a search for surface states (r²SCAN) run on YInO3 [P63cm] finished: calculated semilocal surface band gap = 2.51 eV
a search for surface states (r²SCAN) run on ZnCa2N2 [I4/mmm, No. 139] finished: calculated semilocal surface band gap = 1.03 eV
a search for surface states (r²SCAN) run on MgAg2SiSe4 [I-42m, No. 121] finished: calculated semilocal surface band gap = 1.24 eV
a search for surface states (r²SCAN) run on Sr3Ge2B6O16 [P-1, No. 2] finished: calculated semilocal surface band gap = 4.88 eV